Calculated properties

crystal; system; functional; remark; result
Ge(111) slab with every first-layer Ge singly terminated by Cl; "surface Ge atom (bonded to 4 Ge; 2.9 Å below the surface's top heavy atom; one of 9 alike)"; PBEsol ΔSCF on r²SCAN+rVV10 geometries; a 3p hole stands in for the 3d one; "Ge 3d5/2 binding energy (referenced to the vacuum level, calibrated to one measured line) 35.32 eV; binding energy offset of the germanium 3d5/2 photoemission peak from the substrate's own peak -0.08 eV"
H:Si0.5Ge0.5(100)-(2×1) with both atoms of every dimer singly H-terminated; "surface Ge atom (bonded to H and 2 Ge, and to Si of the adsorbate; 0.1 Å above the adsorbate-free surface's top heavy atom) beside reacted SiF2 (inserted into a surface Ge-Si bond), coverage 0.82 per nm²"; PBEsol ΔSCF on r²SCAN+rVV10 geometries; "its lab check passed, but had no case like this; one random arrangement of the alloy; a 3p hole stands in for the 3d one; other products may be lower"; "Ge 3d5/2 core-electron binding energy (CEBE) from the adsorbate-free substrate's vacuum level on a scale anchored to one measured line 33.91 eV; binding energy offset of the germanium 3d5/2 photoemission peak from the substrate's own peak 0.22 eV"